{"compound": "amorphous In-Ga-Zn oxide (In:Ga:Zn = 4:1:1)", "system": "In atom (bonded to 6 O; 2.65 Å from the defect) at interstitial H (charge -1; as H on metal; nearest metals In at 1.9 Å, In at 2.0 Å, In at 2.7 Å, In at 2.9 Å and In at 3.5 Å)", "method": "LAK on r²SCAN geometries", "remark": "such values missed their lab check, which had only other elements; a learned potential made the glass; usually not the lowest form at this charge", "quadrupole coupling C_Q of ¹¹⁵In [MHz]": 93}
{"compound": "the reaction AlO* → Al* + O* on Al/Ru-terminated RuAl(110)", "method": "rev-vdW-DF2", "remark": "this method missed its lab check", "activation barrier from the adsorbed reactant [eV]": 0.24}
{"compound": "orthorhombic dicobalt silicide", "space_group": "Pnma, no. 62", "system": "random vacancies on the Co sublattice, 12.0 per 100 lattice sites, or 18% of the Co sites, begun with parallel moments", "method": "DFT (PBEsol)", "remark": "a cell changed shape, which a film might not allow", "root-mean-square displacement of the atoms from their lattice sites [Å]": 0.23, "largest principal strain against the perfect crystal at equal volume (in any cell, uncertain by up to 2 points) [%]": 3.4}
{"compound": "amorphous In-Ga-Zn-O (In:Ga:Zn = 1:3:6)", "system": "Ga atom (bonded to 4 O; 3.53 Å from the defect) at an O vacancy (charge 0; the missing O was bonded to 1 Ga and 3 Zn; nearest metals Ga at 1.6 Å, Zn at 1.6 Å, Zn at 2.1 Å, Zn at 2.4 Å and Ga at 3.4 Å)", "method": "HSE06 on r²SCAN geometries", "remark": "such values missed their lab check; a learned potential made the glass", "quadrupole coupling C_Q of ⁷¹Ga [MHz]": 16.0}
{"compound": "amorphous Ga-Zn mixed oxide with a molar Ga-to-Zn ratio of 5:1", "system": "O atom (bonded to 3 Ga at 1.84 to 2.02 Å), defect-free, quenched sample 5", "method": "HSE06 on r²SCAN geometries", "remark": "such values missed their lab check; a learned potential made the glass", "quadrupole coupling C_Q of ¹⁷O [MHz]": 4.50}
{"compound": "adsorbed Al(CH₃)₃ on Ru(0001) with preadsorbed Cl at 5.9 atoms/nm²", "system": "1.02 nm² cell", "method": "rev-vdW-DF2", "remark": "this method missed its lab check on clean surfaces", "adsorption energy (negative if bound) [eV]": -1.22}
{"compound": "SiHCl₃* → SiCl₃* + H* step on IrSi(011) with Si termination, axes b < a < c, and 19.1 Ir per nm² preadsorbed", "system": "1.57 nm² cell", "method": "RPBE//rev-vdW-DF2", "remark": "further bonds break past the saddle", "energy of the transition state relative to the gas-phase reactant [eV]": 0.48}
{"compound": "wurtzite gallium mononitride", "system": "rhenium substitutional on gallium, charge +2, 2 unpaired electrons, no free-carrier scattering, 1e20 defects/cm³, 300 K, relaxation-time approximation", "method": "PBEsol (partly with r²SCAN force constants) + T-matrix and Boltzmann transport", "remark": "the same calculation in r2SCAN missed its lab check on dopants that give free carriers; the defect's scattering is probably a little low; leaves out scattering by the defect's spin or reorientation; from a small supercell, whose images affect the defect strongly", "phonon frequency (below which 50% of the heat is carried) [THz]": 1.7, "phonon mean free path (below which 50% of the heat is carried) [nm]": 840}
{"compound": "amorphous Ga-Zn oxide (Ga:Zn = 1:1)", "system": "Ga atom (neighbours O at 1.80, 1.80, 1.87 and 1.88 Å; nearest metal Zn at 2.73 Å; 3.31 Å from the defect) at interstitial H (charge +1; as a hydroxyl; nearest metals Zn at 2.4 Å, Zn at 2.4 Å, Zn at 2.6 Å, Ga at 2.7 Å and Zn at 2.7 Å)", "method": "r2SCAN meta-GGA", "remark": "not checked against measurements; a learned potential made the glass; includes a lasting rearrangement of the glass; without the cell's charged background, about 0.2 eV higher per unit of positive charge; with the core hole its sign may differ", "initial-state Ga 1s binding-energy shift (relative to its element's mean in the defect-free film) [eV]": -0.30, "initial-state Ga 1s binding-energy shift (relative to the same atom without the defect) [eV]": -0.36}
{"compound": "AuAl2", "space_group": "Fm-3m", "system": "interstitial Cl, having pushed one Au off its site", "method": "DFT (PBEsol)", "remark": "not checked against measurements", "formation energy relative to that of Cl's most stable site (extreme Au-rich limit, where a native defect costs no energy) [eV]": 1.04, "formation energy relative to that of Cl's most stable site (extreme Al-rich limit, where a native defect costs no energy) [eV]": 1.40, "formation energy relative to that of Cl's most stable site (chemical potentials midway between their two extremes) [eV]": 0.60}
{"compound": "cubic elemental silicon", "space_group": "Fd3̄m, no. 227", "system": "90° Shockley partial dislocation with an Be interstitial, Burgers vector 1/6⟨112⟩, line along ⟨110⟩, glide plane (111), core structure: glide set, with the double-period reconstruction, one defect per 15.4 Å of line", "method": "r2SCAN meta-GGA", "remark": "this method missed its lab check", "binding energy to the dislocation (positive if they attract, Fermi level 0.07 eV above the valence band) [eV]": 0.54, "binding energy to the dislocation (positive if they attract, Fermi level 0.59 eV above the valence band) [eV]": 0.78}
{"compound": "HfO2", "space_group": "Pca21", "system": "Ti on Hf's site next to interstitial H, charge -3, spin 1, about C1 symmetry, nucleus: Ti with 7 O at 2.18 to 2.41 Å, part of the defect and with the most spin", "method": "r²SCAN on HSE06 geometries", "remark": "not checked against measurements; the electron may be partly the host's own; the sign means little, as η is near 1", "quadrupole coupling eQVzz/h of ⁴⁷Ti [MHz]": -24.6}
{"compound": "gaseous SiFBrI2", "system": "name: bromofluorodiiodosilane", "method": "binary-encounter-Bethe (BEB) theory on Hartree-Fock orbitals with an ωB97M-V threshold", "remark": "this method missed its lab check", "peak total electron-impact ionization cross section [Å²]": 16.6}
{"compound": "antipolar o-Hf₀.₅Zr₀.₅O₂ (Pbca) with 6.25% of cation sites occupied by Y and 6.25% by Ta", "system": "clamped to the polar phase's (001) plane at +2% biaxial strain, in its own lowest orientation, one quasi-random Hf14Zr14Y2Ta2O64 cell", "method": "r²SCAN+rVV10", "volume per cation site [Å³]": 34.12, "mean in-plane stress (positive if tensile) [GPa]": 7.6}
{"compound": "reaction Al(C2H5)2(dmap)* → Al(C2H5)(dmap)* + C2H5* on Al/Cu-terminated θ-CuAl2(101)", "system": "dmap: 1-dimethylamino-2-propoxide", "method": "r²SCAN+rVV10//rev-vdW-DF2", "remark": "the same calculation in rev-vdW-DF2 missed its lab check", "activation barrier from the adsorbed reactant [eV]": 0.60, "energy of the transition state relative to the gas-phase reactant [eV]": -1.18}
{"compound": "cubic platinum dialuminide", "space_group": "Fm3̄m, no. 225", "system": "self-supporting film (orientation (110), thickness 1.88 nm), 9 atomic layers", "method": "r2SCAN meta-GGA", "relaxed interlayer spacing (layers 1 and 2 from the top) [Å]": 1.991, "relaxed interlayer spacing (layers 2 and 3 from the top) [Å]": 2.081, "relaxed interlayer spacing (layers 3 and 4 from the top) [Å]": 2.086}
{"compound": "rutile SnO2", "space_group": "P42/mnm", "system": "F on O's site next to Ga on Sn's site, charge +1, spin 1/2, about Cs symmetry, nucleus: Sn with 6 O at 2.01 to 2.20 Å, 2.2 Å from the atom with the most spin", "method": "HSE06 hybrid DFT", "net spin on the atom (in its Voronoi cell) [electrons]": -0.006, "net s spin on the atom (in its PAW sphere) [electrons]": -0.003, "net p spin on the atom (in its PAW sphere) [electrons]": -0.006, "net d spin on the atom (in its PAW sphere) [electrons]": -0.003, "net f spin on the atom (in its PAW sphere) [electrons]": 0.001}
{"compound": "the transition state of the gas-phase oxidative addition MoHCp(CO)2 + H2 → MoH3Cp(CO)2", "system": "singlet path, step 2 of 2", "method": "ωB97X-D3(BJ)", "H-H distance (bond that the reaction breaks) [Å]": 1.32, "H-H Mayer bond order (bond that the reaction breaks)": 0.18, "Mo-H distance (bond that the reaction forms) [Å]": 1.70, "Mo-H Mayer bond order (bond that the reaction forms)": 0.67}
{"compound": "otherwise unpassivated GaSb(110) surface", "system": "reaction AsH3(g) + Cl* → AsH2* + HCl(g) (exchange with a surface group; the molecule's H atom bonds to the surface group's Cl atom, and the rest of the molecule stays on the surface) at a surface Ga atom, a neighbouring Sb bears H, 1.58 nm² cell", "method": "HSE06-D3(BJ)//r²SCAN+rVV10", "remark": "not checked against measurements", "activation barrier (from the adsorbed state) [eV]": 0.84, "transition-state energy (relative to the separated reactants) [eV]": -0.17, "reverse barrier (from the adsorbed products) [eV]": 0.02, "overall barrier (largest rise from any state to a later one, desorption included) [eV]": 1.41}
{"compound": "bare W(110)", "system": "C atom (in C8H24N4Ta; bonded to 3 H and N; one of 8 alike) of the adsorbed product of the step Ta(NMe2)5 → Ta(NMe2)4* + NMe2*, coverage 0.88 per nm²", "method": "r²SCAN ΔSCF on r²SCAN+rVV10 geometries", "remark": "not checked against measurements; the product may have lower forms", "core-level C 1s binding-energy shift (relative to C bonded to 3 H and N in gaseous Ta(NMe2)5, after adding the adsorbate-free surface's work function) [eV]": -0.01, "initial-state part of the C 1s shift (relative to C bonded to 3 H and N in gaseous Ta(NMe2)5, after adding the adsorbate-free surface's work function) [eV]": 2.39, "final-state (screening) part of the C 1s shift (relative to C bonded to 3 H and N in gaseous Ta(NMe2)5, after adding the adsorbate-free surface's work function) [eV]": -2.40}
{"compound": "adsorbate-free Pt(111)", "system": "Mo atom (bonded to 6 C) of intact adsorbed Mo(CO)6, coverage 0.94 per nm²", "method": "PBEsol ΔSCF on r²SCAN+rVV10 geometries", "remark": "not checked against measurements; at best metastable, as a reacted form is lower; less sure for a transition metal in a compound", "core-level Mo 3d5/2 binding-energy shift (relative to Mo bonded to 6 C in gaseous hexacarbonylmolybdenum, after adding the adsorbate-free surface's work function) [eV]": -1.14}
{"compound": "cubic Sc-Al compound ScAl", "space_group": "Pm3̄m, no. 221", "system": "chromium substitutional on scandium, rich limits set by the pure elements or spontaneous vacancies, ignoring other compounds", "method": "RPBE on r²SCAN geometries", "remark": "not checked against measurements", "solution energy (Sc-rich, Cr from bulk Cr) [eV]": 1.22, "solution energy (Al-rich, Cr from bulk Cr) [eV]": 0.36}
{"compound": "bare Ir(111) substrate", "system": "ordered monolayer of the carboxylic acid C9H18O2 (R-COOH → RCOO* + ½ H2, R = octyl), 4.49 molecules per nm², 2 per cell", "method": "rev-vdW-DF2", "remark": "this kind of calculation missed its lab check", "monolayer thickness (from the uncoated surface's top atom to the molecules', not counting H) [Å]": 11.4}
{"compound": "gaseous SnMeI2", "system": "name: diiodo(methyl)tin", "method": "binary-encounter-Bethe (BEB) theory on G0W0 levels//ωB97X-D3(BJ)", "remark": "not checked against measurements", "electron energy at the peak of the ionization cross section [eV]": 54}
{"compound": "a-SiO₂ (4.1 OH/nm²)", "system": "O atom (bonded to H, and to Si of the surface; donating an H bond to O) of intact adsorbed OH, coverage 0.69 per nm²", "method": "r²SCAN+rVV10", "remark": "one small patch, and a learned potential made the glass; the surface is metastable, as it has a lower form; a bond of the surface opens", "bond length O-H [Å]": 0.97, "bond length O-Si (to the surface) [Å]": 1.60, "hydrogen-bond length from H to its acceptor (donated to O) [Å]": 1.80, "height above the adsorbate-free surface's top heavy atom [Å]": -0.4}
{"compound": "Nb adatom on Mo(100)", "method": "DFT (PBEsol)", "remark": "the same calculation in r2SCAN+rVV10 missed its lab check on metal adatoms", "adsorption energy from the free atom (negative if bound) [eV]": -7.931}
{"compound": "SiClN(C(CH₃)(NCH₃))(CH₃) adsorbed on Co/Si-terminated CoSi₂(110)", "method": "rev-vdW-DF2", "N-Si bond length within the adsorbate [Å]": 1.70, "Si-Cl bond length within the adsorbate [Å]": 2.08}
{"compound": "Pca2₁ Hf₀.₅Zr₀.₅O₂ with 3.12% Sc on cation sites and 1.56% H on anion sites", "system": "stress-free, one quasi-random Zr16Hf15ScO63H cell, uniform polarization reversal with oxygen crossing the cation planes, through Pbcm", "method": "DFT-LDA", "remark": "not checked against measurements", "switching barrier [meV per formula unit]": 143.9, "energy of the reversed state relative to the start, with the dopants left in place [meV per formula unit]": 0.5, "spontaneous polarization (half the charge switched along c) [μC/cm²]": 66.2}
{"compound": "trigonal Ni-Al compound Ni₂Al₃", "space_group": "P3̄m1, no. 164", "system": "ruthenium substitutional on aluminum, the lowest of the inequivalent sites, rich limits set by the pure elements or spontaneous vacancies, ignoring other compounds", "method": "RPBE on r²SCAN geometries", "remark": "not checked against measurements", "solution energy (Ni-rich, Ru from bulk Ru) [eV]": 0.90, "solution energy (Al-rich, Ru from bulk Ru) [eV]": 1.89}
{"compound": "amorphous InGaZnO₄ with a surface OH density of 6.9 nm⁻²", "system": "band of the O-H stretch of weakly hydrogen-bonded OH bonded to Ga and W (one mode per cell) at the reacting site before the step O-WF5* + H2O → O-WF4(OH)* + HF (earlier: WF6 binds at O-H and loses F as HF), 1.2 nm² cell", "method": "r²SCAN+rVV10", "remark": "such values missed their lab check in r2SCAN+rVV10; one small patch, and a learned potential made the glass", "harmonic wavenumber [cm-1]": 3647, "harmonic wavenumber with D in place of H [cm-1]": 2656}
{"compound": "interstitial O in amorphous In-Ga-Zn oxide (In:Ga:Zn = 3:1:1)", "system": "at a site where it rests at charge 0 as a peroxide ion, with O bonded to Zn at 1.99 Å, In at 2.18 Å, and O bonded to In at 2.15 Å, In at 2.24 Å, In at 2.64 Å, Fermi level at the conduction band minimum, against ½O2", "method": "HSE06 hybrid DFT", "remark": "a learned potential made the glass; not checked against measurements, and a related check on crystals missed; one site in one model; includes a lasting rearrangement of the glass", "formation energy (charge -2) [eV]": -0.35}
{"compound": "m-zirconium(IV) oxide", "system": "complex of a niobium substitutional on zirconium and a scandium substitutional on zirconium, charge +1, spin 1/2, about C1 symmetry, nucleus: Zr with 7 O at 2.04 to 2.27 Å, 2.18 Å from the atom with the most spin", "method": "DD-PBE0 on HSE06 geometries", "remark": "a lower, rearranged state exists; the sign means little, as η is near 1", "quadrupole coupling eQVzz/h of ⁹¹Zr [MHz]": 11.4}